Task: estimate the r²SCAN result for ScInAl2As4 (space group I4/mmm).
Answer: formation enthalpy -0.5 eV per atom

Q: What does PBEsol give for CaPb$_{3}$ (space group #221)?
A: The formation enthalpy is -0.4 eV per atom.

Q: What does PBE+U give for Ba$_{2}$MnTcO$_{6}$ (space group #139)?
A: The formation enthalpy is -2.6 eV per atom.

Q: What does r²SCAN give for Ni$_{2}$GeSi (space group #31) (remark: doubtful: it includes the strain energy of another functional's geometry)?
A: The formation enthalpy is -0.4 eV per atom.

Q: What does PET-OMAD-S (machine-learned potential) give for Pb$_{3}$Hg$_{3}$S$_{3}$TeSe$_{2}$ (space group #157)?
A: The formation enthalpy is -0.2 eV per atom.

Q: What does r²SCAN give for TiTaAlC (space group P-6m2)?
A: The formation enthalpy is -0.7 eV per atom.

Q: What does SevenNet-l3i5 (machine-learned potential) give for Cu2Ag4GaSi (space group R-3m)?
A: The formation enthalpy is 0.1 eV per atom.

Task: estimate the optB88-vdW result for InGaAlP3 (space group Imm2) (remark: doubtful: it includes the strain energy of another functional's geometry).
Answer: formation enthalpy -0.4 eV per atom

Task: estimate the PET-OMat-S (machine-learned potential) result for Li$_{2}$PdAu (space group #225).
Answer: formation enthalpy -0.5 eV per atom

Q: What does PBEsol give for Re2AgZn (space group P4/mmm)?
A: The formation enthalpy is 0.6 eV per atom.

Task: estimate the PBEsol result for In$_{2}$PSb (space group #156) (remark: doubtful: it includes the strain energy of another functional's geometry).
Answer: formation enthalpy -0.1 eV per atom

Q: What does PBEsol give for WCu (space group #166)?
A: The formation enthalpy is 0.4 eV per atom.